Simulation summary

Q: What does r²SCAN+rVV10 give for ScNbF7 in P2_1?
A: The ρ is 3.96 g/cm^3, the energy above the convex hull of competing phases is 7 meV per atom and the atomisation energy per atom is 5.62 eV per atom.

Q: What does r2SCAN give for Y4B in Cmcm (remark: the magnetic order is undecided)?
A: The max. atomic moment is 0.46 Bohr magnetons, the μ_0M_s is 0.20 T, the abs((N_↑ − N_↓)/(N_↑ + N_↓)) at EF is 3 % and the ferromagnetic stabilization energy relative to the lowest competing magnetic order is 0.0 meV per magnetic atom.